Computed values

Q: What does r²SCAN give for Hg3TeS2 (space group C2)?
A: The mean distance from the Hg site to its first shell of neighbours is 2.867 Å.